Computed values

RPBE//rev-vdW-DF2 gives W(CO) on the (110) surface of tungsten (remark: the same calculation in rev-vdW-DF2 missed its lab check) a formation energy relative to W(s), CH4(g), H2O(g) and H2(g) of 2.26 eV. RPBE//rev-vdW-DF2 predicts that SiClF(ads) → SiF(ads) + Cl(ads) on Si-terminated IrSi(011) (axes b < a < c) (remark: not checked against measurements) has a reaction energy with each species adsorbed separately of -0.12 eV.